formula	space group	case	method	remark	result
Tl4Ge8S3	P-3m1, No. 164	wavelength: 850, thickness: 1500, diameter: 20, bias: 2, gap: HSE06, bands: hse06	HSE06, with r2SCAN's spin-orbit correction	-	computed energy gap of the photodiode's absorbing layer 0.58 eV
Zr2CN	Fd-3m, No. 227	wavelength: 633, thickness: 10	DFT (PBEsol)	-	minimum plasma energy over polarizations 6.14 eV; second-largest principal plasma energy ħω_p as a fraction of the largest 1; reflectance R at λ = 633 nm 26 %; localised surface plasmon Q factor (−ε1/ε2) for 633 nm light 0.01; CIELAB L* 53; a* value 11
Mo2Co	I4/mcm, No. 140	-	r2SCAN meta-GGA	-	rms group velocity of electrons at the Fermi energy 2.65 10⁵ m/s
GeSi8As7	P2/m, No. 10	-	r2SCAN0	-	E_form -0.1 eV/atom
Mg3PN	Pm-3m, No. 221	(110)-oriented surface	r2SCAN meta-GGA	may be polar	surface formation energy 2.4 J m⁻²
Si2C	P43212	(101) surface	r2SCAN meta-GGA	-	surface formation energy 1.5 J m⁻²
CaTi2O5	Pmmn, No. 59	-	r2SCAN meta-GGA	-	theoretical density 3.49 g/cm3; formation energy with respect to competing phases 24 meV/atom; cohesion energy 6.59 eV/atom
CaMnAlF7	P2/m, No. 10	(011)-oriented surface	DFT (PBEsol)	-	IP 5.1 eV
LiBe11NbO13	P3m1, No. 156	-	r2SCAN meta-GGA	-	theoretical density 3.56 g/cm3; formation energy with respect to competing phases 33 meV/atom; cohesion energy 6.22 eV/atom
Ca2GeS4	Pnma	-	r2SCAN+rVV10, without spin-orbit coupling, over all directions	-	conduction-band effective mass 1.11 m_e
NaInTe2	I4/mcm, No. 140	-	r2SCAN meta-GGA	-	ion-clamped dielectric constant 8.19
Sr4HgCdSn2	R-3m, No. 166	-	r2SCAN meta-GGA	-	computed smallest direct band-gap energy Eg,dir 0.25 eV
GaAlN2	Pna21, No. 33	-	r2SCAN+rVV10	-	K0 207 GPa
MoH2	Fm-3m, No. 225	spin-orbit: if heavy	r2SCAN meta-GGA	-	logarithmic average phonon frequency ω_log in r2SCAN, including any spin-orbit correction 17.9 meV; r2SCAN London penetration depth λL in the clean limit, including any SOC correction 38 nm; r2SCAN superconducting coherence length in the clean limit, including any spin-orbit correction 34 nm; r2SCAN pairing gap variation over the Fermi surface, with spin-orbit correction if any 41 %; λep⟨(ħω)²⟩ in r²SCAN, including any correction for spin–orbit coupling 1483 meV²
ScMgAl2	I4/mmm	-	r2SCAN+rVV10	-	E_form -0.2 eV/atom
Cu9Cd3SnAs3S13	R3	-	r2SCAN meta-GGA	-	E_form -0.4 eV/atom